Compound & Symmetry & Case & Method & Remark & Result \\
\hline
Fe3NiB2 & Fmm2, no. 42 & - & DFT-PBE & - & mean density of states in a window of roughly ±0.2 eV centred on E_F 0.669 states/eV per atom; spin polarization P close to the Fermi level -13.37 %; maximum local spin moment 1.934 μ_B \\
Sn2GeSi & - & (010) slab, approximately 8 Å thick, indexed in the unit cell of the ordered structure & DFT-PBEsol & doubtful & mean density of states in a window of roughly ±0.2 eV centred on E_F 0.498 states/eV per atom \\
C40 TaSi2 & P6222, no. 180 & (0001) surface, 8.8 Å thick & DFT-PBE & - & mean density of states in a window of roughly ±0.2 eV centred on E_F 0.799 states/eV per atom \\
ThRhGa & P-62m, no. 189 & (10-10) surface, 12.3 Å thick & DFT-PBEsol & - & mean density of states in a window of roughly ±0.2 eV centred on E_F 0.685 states/eV per atom \\
PtPdMg2 & C2/m, no. 12 & (010) surface, 4.5 Å thick & DFT-r2SCAN & - & mean density of states in a window of roughly ±0.2 eV centred on E_F 0.478 states/eV per atom \\
Ga & Cmce, no. 64 & (001) surface, 9.0 Å thick & DFT-PBEsol & - & mean density of states in a window of roughly ±0.2 eV centred on E_F 0.280 states/eV per atom \\
L12 Fe3Pt & - & (111) surface, 4.2 Å thick & DFT-PBEsol & - & mean density of states in a window of roughly ±0.2 eV centred on E_F 1.280 states/eV per atom; spin polarization P close to the Fermi level -63.73 %; maximum local spin moment 2.777 μ_B \\
rock-salt TiN & Fm-3m & (001) surface, 4.2 Å film & DFT-PBE & - & mean density of states in a window of roughly ±0.2 eV centred on E_F 0.529 states/eV per atom \\
B2 FeRh & Pm-3m & (110) surface, 10.6 Å film & DFT-PBEsol & - & mean density of states in a window of roughly ±0.2 eV centred on E_F 0.867 states/eV per atom; spin polarization P close to the Fermi level -64.57 %; maximum local spin moment 3.180 μ_B \\
purple plague (AuAl2) & Fm-3m, no. 225 & (111) surface, 10.4 Å thick & DFT-r2SCAN & - & mean density of states in a window of roughly ±0.2 eV centred on E_F 0.482 states/eV per atom \\
TiNbO4 & - & (100) slab, ~10 Å thick ({110} of the parent tetragonal lattice), outermost O replaced by Se & DFT-r2SCAN & - & mean density of states in a window of roughly ±0.2 eV centred on E_F 0.356 states/eV per atom; spin polarization P close to the Fermi level 50.97 %; maximum local spin moment 0.759 μ_B \\
MnCoB4 & Pmm2, no. 25 & (110) surface, 7.1 Å thick & DFT (LDA) & doubtful & mean density of states in a window of roughly ±0.2 eV centred on E_F 0.439 states/eV per atom \\
Co & Fm-3m, no. 225 & (110) surface, 7.3 Å thick & DFT-PBEsol & doubtful & mean density of states in a window of roughly ±0.2 eV centred on E_F 2.705 states/eV per atom \\
Ti2PdZn & P4/mmm & (110) surface, 9.0 Å film & revPBE & - & mean density of states in a window of roughly ±0.2 eV centred on E_F 1.501 states/eV per atom \\
RuCoSi2 & P21, no. 4 & - & DFT-PBE & - & mean density of states in a window of roughly ±0.2 eV centred on E_F 0.416 states/eV per atom; spin polarization P close to the Fermi level -17.10 %; maximum local spin moment 0.735 μ_B \\
B2 ScRu & Pm-3m & - & LDA (VWN) & - & mean density of states in a window of roughly ±0.2 eV centred on E_F 0.890 states/eV per atom; Fermi-surface average of v_F 5.353 10⁵ m/s \\
YVSi2 & Pmc21, no. 26 & (010) surface, 5.4 Å thick & DFT (LDA) & - & mean density of states in a window of roughly ±0.2 eV centred on E_F 1.337 states/eV per atom \\
HfTiSi2 & Pmc21, no. 26 & (010) surface, 5.1 Å thick & optB88-vdW & - & mean density of states in a window of roughly ±0.2 eV centred on E_F 1.136 states/eV per atom \\
CrWB2 & Amm2, no. 38 & (010) surface, 7.6 Å thick & DFT-PBE & doubtful & mean density of states in a window of roughly ±0.2 eV centred on E_F 0.742 states/eV per atom \\
Au2InSb & P21/m, no. 11 & - & r2SCAN+SOC & doubtful & mean density of states in a window of roughly ±0.2 eV centred on E_F 0.375 states/eV per atom \\
Cr2CO & P-6m2, no. 187 & (11-20) surface, 6.8 Å thick & AM05 & doubtful & mean density of states in a window of roughly ±0.2 eV centred on E_F 0.909 states/eV per atom \\
PbSiGe2 & Cm & - & DFT-PBE & - & mean density of states in a window of roughly ±0.2 eV centred on E_F 0.096 states/eV per atom \\
theta-TaN & P-6m2 & (11-20) surface, 10.2 Å film & DFT-r2SCAN & - & mean density of states in a window of roughly ±0.2 eV centred on E_F 0.407 states/eV per atom \\
rhombohedral Sb & R-3m & - & DFT (LDA) & doubtful & mean density of states in a window of roughly ±0.2 eV centred on E_F 0.083 states/eV per atom \\